{"compound": "hydrogen interstitial close to the amorphous HfO2/amorphous SiO2 interface", "system": "4.0 Å inside a-HfO2 from interface 2, coordinated by 1 O (q = +1) or 3 Hf (q = -1)", "method": "DFT-HSE06", "remark": "one site in one model; shallow levels aren't counted; its depth differs with its charge", "stable charge state q at E_F = E_V (amorphous HfO2) [e]": 1, "equilibrium charge state at E_F = E_C in a-HfO2 [e]": -1}